First-principles data

When the reaction SiH<sub>3</sub>Cl* → SiH<sub>3</sub>* + Cl* on Si-terminated NbSi<sub>2</sub>(10-12) precovered with 7.8 CH<sub>3</sub>O per nm² (slab area 1.53 × 10⁻¹⁴ cm² per cell) is calculated with optB88-vdW//rev-vdW-DF2 (remark: the same calculation in rev-vdW-DF2 missed its lab check on clean surfaces' barriers; the saddle has no imaginary mode on a rigid slab; the surface itself rearranges; the layer rearranges into a higher form than its reference, and a lower one may exist; the barrier may be too low, as DFT didn't follow the whole path), the energy of the activated complex relative to the reactant in the gas phase is 1.67 eV. We ran RPBE//rev-vdW-DF2 on the reaction Ru(cymene)(chd)* → Ru(cymene)* + chd* on Ru(0001) precovered with 10.1 H per nm² (1.59 nm² cell, chd: 1,3-cyclohexadiene, cymene: p-cymene) (remark: the layer rearranges into a higher form than its reference, and a lower one may exist; the search may have missed a lower arrangement of the layer; the path may rise further; any barrier to entering the layer is left out; only an estimate, as no saddle converged) and found that its energy of the activated complex relative to the reactant in the gas phase is 2.58 eV. When the reaction NiCp(NO)* → Ni(cyclo[CCHCHCHCH])(NO)* + H* on Ni-terminated δ-Ni2Si(100) (axes b < a < c) precovered with 2.9 N(CH3)2 per nm² (1.05 nm² cell) is calculated with r2SCAN+rVV10//rev-vdW-DF2 (remark: the same calculation in rev-vdW-DF2 missed its lab check on clean surfaces' barriers; the surface itself rearranges), the energy of the activated complex relative to the reactant in the gas phase is -1.42 eV and the ΔΔE_TS (covered − clean, each vs. gas phase) is 0.80 eV. We ran r2SCAN+rVV10//rev-vdW-DF2 on the reaction Ir(C2H4)2(Cp)* → Ir(C2H4)2* + (Cp)* on Ir(211) (remark: the same calculation in rev-vdW-DF2 missed its lab check; the saddle has no imaginary mode on a rigid slab; it probably has a faster way to split) and found that its energy of the activated complex relative to the reactant in the gas phase is -5.62 eV. We ran optB88-vdW//rev-vdW-DF2 on the reaction Co(acac)3* → Co(acac)2* + acac* on Co/Si-terminated CoSi(100) precovered with 14.1 Si per nm² (1.56 nm² cell, acac: acetylacetonate) (remark: the same calculation in rev-vdW-DF2 missed its lab check on clean surfaces' barriers) and found that its energy of the activated complex relative to the reactant in the gas phase is -1.02 eV. We ran RPBE//rev-vdW-DF2 on the reaction SiH3CH3* → SiH2CH3* + H* on Si-terminated Mo3Si(110) precovered with 11.1 C per nm² (1.35 nm² cell) (remark: the layer has a lower arrangement that the search missed; the surface itself rearranges; counts from the reactant's rearranged layer; may include a further rebuilding of the surface; any barrier to entering the layer is left out) and found that its energy of the activated complex relative to the reactant in the gas phase is 0.79 eV. When scission of surface-bound Ru(CO)<sub>4</sub> into surface-bound Ru(CO)<sub>3</sub> and CO on the Al/Ru termination of RuAl(110) is calculated with RPBE//rev-vdW-DF2 (remark: the barrier may be far too high, as the path may not begin at the reactant's lowest pose; it probably has a faster way to split; the saddle is mainly another motion than the bond's breaking; further bonds break past the saddle), the energy of the activated complex relative to the reactant in the gas phase is -2.97 eV. We ran rev-vdW-DF2 on the reaction Rh(acac)(cod)* → Rh(cyclo[CH2CH2CHCHCH2CHCHCH])(acac)* + H* on Rh(111) precovered with 5.7 CO per nm² (1.57 nm² cell, acac: acetylacetonate, cod: 1,5-cyclooctadiene) (remark: this method missed its lab check on clean surfaces' barriers; any barrier to entering the layer is left out) and found that its energy of the activated complex relative to the reactant in the gas phase is -2.16 eV. We ran r2SCAN+rVV10//rev-vdW-DF2 on Al(CH<sub>3</sub>)<sub>2</sub>Cl* → Al(CH<sub>3</sub>)<sub>2</sub>* + Cl* on I-precovered Al/Sc-terminated Al<sub>3</sub>Sc(111) (5.2 I/nm²) (slab area 1.16 × 10⁻¹⁴ cm² per cell) (remark: the same calculation in rev-vdW-DF2 missed its lab check on clean surfaces' barriers; the saddle has no imaginary mode on a rigid slab; any barrier to entering the layer is left out) and found that its energy of the activated complex relative to the reactant in the gas phase is -0.51 eV. When the reaction Si<sub>3</sub>H<sub>8</sub>* → SiH<sub>3</sub>SiH<sub>2</sub>* + SiH<sub>3</sub>* on Si-terminated tetragonal MoSi<sub>2</sub>(112) precovered with 6.5 Br per nm² (slab area 1.24 × 10⁻¹⁴ cm² per cell) is calculated with RPBE//rev-vdW-DF2 (remark: the layer has a lower arrangement that the search missed; the barrier may be too high, as the path starts above the reactants' lowest state; the surface itself rearranges; the layer rearranges into a higher form than its reference, and a lower one may exist), the energy of the activated complex relative to the reactant in the gas phase is 3.31 eV and the ΔΔE_TS (covered − clean, each vs. gas phase) is 2.28 eV. We ran optB88-vdW//rev-vdW-DF2 on SiH<sub>4</sub>* dissociating to SiH<sub>3</sub>* + H* on Ni/Si-terminated NiSi(111) at 1.9 Me-amd/nm² (1.54 nm² cell, Me-amd: N,N'-dimethylacetamidinate) (remark: the same calculation in rev-vdW-DF2 missed its lab check on clean surfaces' barriers; the search may have missed a lower arrangement of the layer) and found that its energy of the activated complex relative to the reactant in the gas phase is 0.17 eV. When the reaction AlH(CH3)2* → Al(CH3)2* + H* on Al-terminated γ-TiAl(110) precovered with 17.5 F per nm² (1.37 nm² cell) is calculated with optB88-vdW//rev-vdW-DF2 (remark: the same calculation in rev-vdW-DF2 missed its lab check on clean surfaces' barriers; the layer has a lower arrangement that the search missed; the barrier may be too high, as the path starts above the reactants' lowest state; the surface itself rearranges; the layer rearranges into a higher form than its reference, and a lower one may exist; the search may have missed a lower arrangement of the layer; may include a further rebuilding of the surface; any barrier to entering the layer is left out), the energy of the activated complex relative to the reactant in the gas phase is -0.28 eV. When the dissociation of adsorbed HCOOH into adsorbed HCOO and H on (CH<sub>3</sub>)<sub>3</sub>CN-precovered Mo(321) (3.0 (CH<sub>3</sub>)<sub>3</sub>CN per nm²) (slab area 1.67 × 10⁻¹⁴ cm² per cell) is calculated with RPBE//rev-vdW-DF2 (remark: the layer has a lower arrangement that the search missed; counts from the reactant's rearranged layer; the search may have missed a lower arrangement of the layer; any barrier to entering the layer is left out), the energy of the activated complex relative to the reactant in the gas phase is 0.84 eV. When the reaction Cu(hfac)(cod)* → Cu(hfac)* + cod* on Al-terminated θ-CuAl2(001) precovered with 1.6 CH3CH(CH2)CH3 per nm² (1.83 nm² cell, cod: 1,5-cyclooctadiene, hfac: hexafluoroacetylacetonate) is calculated with rev-vdW-DF2 (remark: this method missed its lab check on clean surfaces' barriers; the layer has a lower arrangement that the search missed; the saddle has no imaginary mode on a rigid slab; the surface itself rearranges; the layer rearranges into a lower form than its reference; further bonds break past the saddle), the energy of the activated complex relative to the reactant in the gas phase is -2.31 eV. We ran optB88-vdW//rev-vdW-DF2 on the reaction NiCp(NO)* → Ni(Cp)* + NO* on Al/Ni-terminated NiAl(110) precovered with 22.4 Ni per nm² (0.94 nm² cell) (remark: the same calculation in rev-vdW-DF2 missed its lab check on clean surfaces' barriers; the surface itself rearranges; the layer rearranges into a higher form than its reference, and a lower one may exist) and found that its energy of the activated complex relative to the reactant in the gas phase is -3.27 eV. When SiH<sub>2</sub>I<sub>2</sub>* → SiH<sub>2</sub>I* + I* on Ru/Si-terminated RuSi(110) (CsCl-type) with 7.2 Cl per nm² already adsorbed (slab area 0.97 × 10⁻¹⁴ cm² per cell) is calculated with r2SCAN+rVV10//rev-vdW-DF2 (remark: the same calculation in rev-vdW-DF2 missed its lab check on clean surfaces' barriers; the surface itself rearranges; any barrier to entering the layer is left out; only an estimate, as no saddle converged), the energy of the activated complex relative to the reactant in the gas phase is -0.35 eV. When the reaction Co(iPr-amd)2* → Co(iPr-amd)* + iPr-amd* on Si-terminated CoSi2(111) precovered with 4.0 I per nm² (1.49 nm² cell, iPr-amd: N,N'-diisopropylacetamidinate) is calculated with RPBE//rev-vdW-DF2 (remark: a lower path may have been missed; any barrier to entering the layer is left out; may be bound too weakly, as this method favours another spin), the energy of the activated complex relative to the reactant in the gas phase is 3.89 eV. When the reaction Si3H8* → SiH3SiH2SiH2* + H* on Si-terminated PtSi(011) (axes b < a < c) precovered with 3.8 CH3 per nm² (slab area 1.58 × 10⁻¹⁴ cm² per cell) is calculated with r2SCAN+rVV10//rev-vdW-DF2 (remark: the same calculation in rev-vdW-DF2 missed its lab check on clean surfaces' barriers; any barrier to entering the layer is left out), the energy of the activated complex relative to the reactant in the gas phase is -0.25 eV. We ran rev-vdW-DF2 on Cl elimination from adsorbed SiCl<sub>4</sub> to adsorbed SiCl<sub>3</sub> on Si-terminated TaSi<sub>2</sub>(10-12) already carrying 7.9 Cl/nm² (slab area 1.53 × 10⁻¹⁴ cm² per cell) (remark: this method missed its lab check on clean surfaces' barriers; the layer has a lower arrangement that the search missed; the barrier may be too high, as the path starts above the reactants' lowest state; the surface itself rearranges; counts from the reactant's rearranged layer; the top may be too high, as its layer is in a higher form than the reactant's; may include a further rebuilding of the surface; DFT didn't follow the whole path) and found that its energy of the activated complex relative to the reactant in the gas phase is 1.79 eV and its ΔΔE_TS (covered − clean, each vs. gas phase) is 1.71 eV. When the reaction SiH2I2* → SiHI2* + H* on Si-terminated C54-TiSi2(111) precovered with 3.9 (Cp) per nm² (slab area 1.82 × 10⁻¹⁴ cm² per cell) is calculated with RPBE//rev-vdW-DF2 (remark: the layer has a lower arrangement that the search missed; the layer rearranges into a higher form than its reference, and a lower one may exist; any barrier to entering the layer is left out; only an estimate, as no saddle converged), the energy of the activated complex relative to the reactant in the gas phase is 2.38 eV.